Calculated properties

According to r2SCAN, the lanthanum rhodium copper silicide La2Rh3CuSi4 (P-4m2) has an ε1 at 633 nm of -4.4 and an imaginary part of the relative permittivity at 633 nm of 12. At the r2SCAN level, the barium rhodium carbide Ba2RhC2 (P-3m1) shows an ε1 at 633 nm of 7.8 and an imaginary part of the relative permittivity at 633 nm of 6.7. According to r2SCAN, intermetallic MgAg2Zn (Imm2) has an ε1 at 633 nm of -17 and an imaginary part of the relative permittivity at 633 nm of 14. According to r2SCAN, intermetallic La3Pt4Ga2 (C2/m) has an ε1 at 633 nm of -2.3 and an imaginary part of the relative permittivity at 633 nm of 13.